DFT results

1. amorphous In-Ga-Zn-O (In:Ga:Zn = 2:1:1), Zn atom (bonded to 4 O at 1.87 to 2.12 Å), defect-free, melt-quenched sample 7: r2SCAN (remark: such values missed their lab check; a learned potential made the glass) C_Q(⁶⁷Zn) -32.2 MHz, quadrupole asymmetry parameter η 0.66
2. B4 ZnO, C_i, at the chemical-potential limit giving the lowest formation energy, Δμ(C) = 0 eV (elemental reference): r²SCAN with HSE06 band edges (remark: a lower state may be missing; an unsure finite-size correction; not checked against measurements) defect formation energy ΔH_D,q (q = +4, E_F = E_V) -1.52 eV
3. S substituting for Si at the coincidence interface of tetragonal MoSi2(110) with N-terminated wurtzite AlN(000-1), one solute atom per 0.71 nm², matched at 4:9 surface cells, rotated by 0.1°, AlN strained by -2.8% and -3.1%: r2SCAN (remark: not checked against measurements; an idealized interface, with no sites tried inside the AlN) energy of the solute at its most stable segregation site minus that on a substitutional site in bulk MoSi2 -1.43 eV
4. three-layer WSe2/MoSe2/WSe2 van der Waals heterostructure with the bottom-to-top stacking sequence AbA BaB AbA, anion positions in capital letters, lowest plane first, strained to remove the lattice mismatch: LDA (remark: not checked against measurements; the LDA lacks long-range dispersion) per-interface interlayer cohesive energy 13.62 meV/Å^2
5. hydroxylated m-HfO2(-111) (2.3 terminal OH nm⁻², 2.3 bridging OH nm⁻²), reaction O-H* + SiH3(NSi2H6) → O-SiH3* + disilazane (first ligand exchange), 1.31 nm² surface cell: ωB97M-V//r²SCAN+rVV10 (remark: not checked against measurements; other bonds change too) reaction energy ΔE, separated reactants → separated products -0.58 eV, reaction energy ΔE, separated reactants → adsorbed products (before desorption) -1.02 eV, desorption energy of the gaseous product 0.44 eV
6. the gas-phase dissociative electron attachment e⁻ + Ta(CF3)F4 → Ta(CF3)F3⁻ + F: ωB97M-V//ωB97X-D3(BJ) (remark: not checked against measurements) thermochemical reaction threshold ΔE(0 K) 3.97 eV
7. CH3C(C)(CH2)NH2 adsorbed on the Mo/N-terminated (001) surface of β-Mo2N: RPBE//rev-vdW-DF2 (remark: the same calculation in rev-vdW-DF2 missed its lab check) formation energy E_f with respect to gaseous CH4, NH3 and H2 4.12 eV
8. one H2 molecule on free-standing monolayer h-BN with a four-atom hole (one N and its three neighbours) whose 6 rim atoms are replaced by O, in its physisorption well: r²SCAN+rVV10 calculated Γ–Γ electronic gap with 68 membrane atoms per supercell 5.39 eV
9. Al2O3 on In-terminated InAs(001), Al atom (bonded to 5 O at 1.79 to 1.89 Å; 2.9 Å into the amorphous Al2O3 from the interface) in a stack: r²SCAN ΔSCF on HSE06 geometries (remark: atoms' shifts narrowly missed their lab check; one small model of the interface; the frozen core made Al's shifts 12% off in test molecules) Al 2p binding energy shift relative to the average inside the amorphous Al2O3 -0.40 eV
10. gas-phase reaction Mg(NEt2)2 → MgH(NEt2) + EtN=CHMe: CCSD(T)//PBE0-D3(BJ) (remark: not checked against measurements) enthalpy change of the reaction at 298 K 132.8 kJ/mol
11. yttrium-doped ZrO2, monoclinic P21/c polymorph, 12.5% cation-site substitution, 3.12% of O sites vacant as compensation, epitaxially strained to the (111) plane of the polar phase at +2% biaxial strain, in its own lowest-energy orientation, single Zr28Y4O62 SQS: r²SCAN+rVV10 effective number of nearest neighbors of Y 6.7, mean bond length around Y 2.284 Å, effective number of nearest neighbors of Zr 6.5, mean bond length around Zr 2.134 Å, effective number of nearest neighbors of O 3.3, mean bond length around O 2.144 Å
12. coherently strained V film on fcc-Co(110), 3 ML thick: r²SCAN+rVV10 electron work function 4.06 eV, shortest interfacial bond length to substrate Co 2.49 Å, Bader partial charge per atom in the first layer 0.49 e, abs(μ_spin) per atom (Hirshfeld, top layer) 1.55 μB, d-band center of the top layer relative to the Fermi level 0.67 eV
13. surface step WCl6* + SiI3* → WCl5* + SiClI3* on the silicon-terminated (112) face of tetragonal WSi2: RPBE//rev-vdW-DF2 (remark: this method puts whole depositions too far uphill; an adsorbate has partly split) reaction energy for separately adsorbed reactants and products 0.33 eV
14. wurtzite GaN with Er on 16.7% of the cation sites, stress-free, one quasi-random Ga40Er8N48 cell: PBEsol (remark: the same calculation in r2SCAN+rVV10 missed its lab check) ε_xx^∞ (x ⊥ c) 6.22, high-frequency dielectric constant parallel to the c axis 6.37
15. Si3N4/Si(001), Si atom (bonded to 4 Si at 2.29 to 2.45 Å; 3.3 Å from the defect's centre; 2.6 Å into the Si from the interface) at an N dangling bond (backed by two Si) (charge -1; 0.3 Å into the amorphous Si3N4 from the interface) in a stack: HSE06 (remark: one small model of the interface) Si IAO charge (ground state) -0.12 e
16. Ce-doped m-Hf0.5Zr0.5O2 (P21/c), 6.25 cat% Ce, epitaxially strained to the (001) plane of the polar phase at 0% biaxial strain, in its own lowest-energy orientation, single Hf15Zr15Ce2O64 SQS: HSE06 on r²SCAN+rVV10 geometries (remark: not checked against measurements) highest occupied state relative to that of the polar Pca2_1 film (anion alignment) -0.07 eV, conduction band edge relative to that of the polar Pca21 film, with levels aligned at the anions 0.10 eV
17. H diffusion in bulk bcc Mo: r2SCAN (remark: this method missed its lab check) Arrhenius activation energy for diffusion, including any point-defect formation term 0.17 eV
18. CH3O* → HCHO* + H* on the Si-terminated TaSi2(10-12) surface: harmonic transition-state theory on rev-vdW-DF2 (remark: this method missed its lab check on barriers; the surface itself rearranges) log10 k_b (s⁻¹ per site, unit coverages) at 300 °C 2.1
19. anion-doped polar o-HfO2 with 3.12% of the anion sites occupied by N and 1.56% of the O sites vacant as charge compensation, (111) thin film biaxially strained by -2%, Hf32O61N2 simulation cell, single-domain state, x_1 along the long axis, x_3 along P measured from fluorite: r²SCAN+rVV10 (remark: not checked against measurements) stiffness coefficient C11 451 GPa, stiffness coefficient C22 428 GPa, stiffness coefficient C33 426 GPa, stiffness coefficient C23 150 GPa, stiffness coefficient C13 145 GPa, stiffness coefficient C12 187 GPa
20. CCN* → C2* + N* on the Si-terminated NiSi2(111) surface: optB88-vdW//rev-vdW-DF2 (remark: the same calculation in rev-vdW-DF2 missed its lab check; the surface itself rearranges; a much lower path may exist) transition-state energy relative to the adsorbed reactant 1.99 eV
21. Zr–N bond cleavage in ZrF3-NHZr(OH)3 (a cluster model of an oxidized zirconium nitride surface) by HF in aqueous solution, 3 additional explicit waters, etchant concentration 1 mol/L, via initial coordination of the entering group to the metal: LC-ωPBE-D3(BJ)/SMD//B3LYP-D4 (remark: this method missed its lab check; the change with temperature is unreliable; the metal has fewer neighbors than in many solids, so may react far more easily than its film; the metal may hold too few waters; ωB97M-V's barriers on metals are below measured ones; forms with a further bridge, which can be much lower, were left out) log10 of the per-bond transition state theory rate in s⁻¹ at 80 °C in 1 M etchant 3.3
22. a free-standing (111) film of 2 cation layers cut from cubic (Fm-3m) ZrO2, bare, held to its symmetry: HSE06 on r²SCAN+rVV10 geometries (remark: this method missed its lab check; keeps its phase only while its symmetry is held; the k-mesh can miss a band edge) E_vac − E_VBM(bulk) averaged over both surfaces 7.71 eV
23. InGaZnO4 in P2/m, no. 10, (Va_O–Hf_In) defect complex, in the cation-ordered cell, at the In site with 6 O nearest neighbours (average bond 2.19 Å) and the O site with 3 In and 1 Zn nearest neighbours (average bond 2.12 Å), spin moment 1 μB for charge +2 and 0 μB for charge +1, with the charge-+2 state metastable: DD-r²SCAN (remark: one charge is never the lowest (negative U); the pair isn't bound at some charges) (+2/+1) charge transition level above the VBM 2.89 eV, (+2/+1) charge transition level below the CBM 1.19 eV
24. an adlayer of N(CH3)2 on Ru/Si-terminated CsCl-type RuSi(110), 0.97 nm² cell: RPBE//rev-vdW-DF2 (remark: not checked against measurements; at best metastable in rev-vdW-DF2; a forced packing, past saturation) ΔE_f per adsorbate at θ = 8.2 nm⁻² (ref. CH4(g), NH3(g), H2(g)) 5.98 eV
25. a-Ta2O5 (4.7 OH/nm²), reaction Hf(NEtMe)4 → Hf(NEtMe)3* + NEtMe* (Hf(NEtMe)4 = tetrakis(ethylmethylamido)hafnium), 10 Pa gas pressure, 1.27 nm² cell: transition-state theory on HSE06-D3(BJ)//r²SCAN+rVV10 (remark: r2SCAN+rVV10 missed its lab check on sticking probabilities; crowded by its periodic images; one patch of a glass that a learned potential made; other bonds change too; the slab has a lower form; with estimated vibrations) log k (base 10, k in s⁻¹) for the surface reaction from the adsorbed state at 250 °C 5.4
26. solid C17H45GeN3Si4 (SMILES CC(C)(C)C1=[N+]([Si](C)(C)C)[Ge-]([N]([Si](C)(C)C)[Si](C)(C)C)[N]1[Si](C)(C)C), molecular crystal, space group P21/c, Z = 4 in the primitive cell: PBE0-D4//rev-vdW-DF2 (remark: the same calculation in rev-vdW-DF2 missed its lab check on differences between like compounds) static sublimation energy without vibrational contributions 115.8 kJ/mol, molar enthalpy of sublimation at T = 298 K, taken as the electronic sublimation energy minus 2RT 110.8 kJ/mol, D4 vdW part of the vibrationless sublimation energy 136.9 kJ/mol
27. hexagonal GaN (P63mc) with Ge substituting for 2.78% of the Ga atoms (1.2×10²¹ cm⁻³), regularly spaced neutral dopants, constrained to the pristine r2SCAN cell, no SO coupling: HSE06 on r²SCAN geometries (remark: this method missed its lab check) calculated shift in band-gap energy when the undoped host is given as many electrons, balanced by a uniform positive background charge -0.132 eV, optical band gap widening (undoped host, same electron concentration, jellium background) 1.437 eV, optical effective mass of the undoped host with the same number of electrons added in a jellium background 0.436 mₑ, unscreened Drude plasma energy with the dopants replaced by jellium at the same free-electron density 1.96 eV
28. gaseous (diethylamino)trimethylsilane (SiMe3(NEt2)), C atom (bonded to 3 H and Si; one of 3 alike), free molecule: HSE06 ΔSCF on r²SCAN+rVV10 geometries C 1s photoelectron peak position on a vacuum-referenced binding-energy scale calibrated with one experimental line 289.57 eV, shift in C 1s core ionisation energy relative to carbon attached to 4 H in CH4 gas -1.27 eV
29. Ir(C2H4)Cp adsorbed on Ir(211): rev-vdW-DF2 (remark: this method missed its lab check) formation energy relative to Ir(s), CH4(g) and H2(g) 4.96 eV
30. amorphous In-Ga-Zn-O (In:Ga:Zn = 4:2:3), O atom (bonded to 2 In and 2 Zn; 3.86 Å from the defect) at interstitial H (charge -1; as H on metal; nearest metals In at 1.8 Å, Zn at 1.8 Å, Ga at 2.8 Å, In at 2.9 Å and Zn at 3.0 Å): LAK on r²SCAN geometries (remark: such values missed their lab check; a learned potential made the glass; usually not the lowest form at this charge) ¹⁷O C_Q -1.61 MHz
31. gas-phase dissociative electron attachment e⁻ + EtNH2 → CH3CHNH2⁻ + H, parent molecule: ethylamine: CCSD(T)//ωB97X-D3(BJ) (remark: not checked against measurements) thermochemical reaction threshold ΔE(0 K) 4.31 eV
32. gas-phase dissociative electron attachment e⁻ + GeCl3(dmp) → GeCl3 + dmp⁻, dmp: 3-dimethylaminopropyl: r²SCAN-D4//ωB97X-D3(BJ) (remark: not checked against measurements) thermochemical reaction threshold ΔE(0 K) 3.20 eV